Simulation summary

In₂S₂Te [I4₁md], S-site Br, site fraction 1/12
functional: PBEsol
substitution energy: 0.69 eV

NbSiC₂(100) slab [Pmn2₁], film 4.8 angstroms in thickness
functional: r²SCAN
mean density of states in a window of roughly ±0.2 eV centred on EF: 0.210 states/eV per atom

Sn₂GeSi₂ [C2/m], Ge-site Sb, site fraction 1/6
functional: MS-B86bl
remark: doubtful: it includes the strain energy of another functional's geometry
substitution energy: 0.87 eV

GaIn₄P₂As₃(100) slab [C2], film 9.3 angstroms in thickness
functional: r²SCAN
calculated band-gap energy: 1.09 eV

La2AsSe [I41/amd], (001) surface, 9.1 Å film
functional: HSE06
remark: doubtful: it includes the strain energy of another functional's geometry
surface energy: 0.58 J/m^2

Pd₅FeSb [P4/mmm], Fe-site Os, site fraction 1/4
functional: mBEEF
mean density of states in a window of roughly ±0.4 eV centred on EF: 0.525 states/eV per atom
degree of spin polarisation around EF: -18.47 %
maximum local spin moment: 3.597 Bohr magnetons

Mg₂GeSiN₄(010) slab [Pmn2₁], film 11.4 angstroms in thickness
functional: r²SCAN+D3(BJ)-ATM
calculated lowest direct bandgap: 2.426 eV

Zn₆Cd₄SeS₃Te₆ [Cm]
functional: HSE06
calculated band-gap energy: 0.99 eV

Al₄CuAg₂Ir(11-20) slab [P3m1], film 6.3 angstroms in thickness
functional: PBEsol
remark: doubtful: the cells may differ in a second way, such as a distortion that only some of them made, so their differences needn't come from the stated change
work function φ: 4.64 eV

Cr4AgZnTe8 [F-43m]
functional: HSE06
magnetic moment per atom: 0.82 μB per atom

Sn₂GeS₃, atomically thin sheet
functional: PBE0@PBE
calculated band-gap energy: 2.66 eV

Zn₂HgCd₄S₇ [Cm]
functional: HISS
calculated widest band gap in the vicinity of the Fermi level: 2.483 eV
calculated HOMO-LUMO energy gap ΔEHL: 2.483 eV

NbTiO₄ [Cm], O-site N (site 7 of 9), x_N = 8.33%
functional: r²SCAN+SOC
remark: doubtful: the result may have an error that comes from the set-up or the analysis
mean density of states in a window of roughly ±0.4 eV centred on EF: 0.487 states/eV per atom

Ru₃Ta [P6₃/mmc], neutral Ta monovacancy, periodic cell with 24 atoms
functional: r²SCAN
mean outward NN displacement Δr around the defect: -0.070 Å
maximum change in position of a host atom: 0.129 Å

Co5InAl4 [P4/mmm], (101) surface, 11.1 Å film
functional: optPBE-vdW
calculated band-gap energy: 0.00 eV

Cu₉Zr₂Y [R-3m], neutral Cu monovacancy (site 3 of 3), 36 atoms per supercell, pure elements as reference
functional: PET-OMAD-S (machine-learned potential)
E_form: 1.40 eV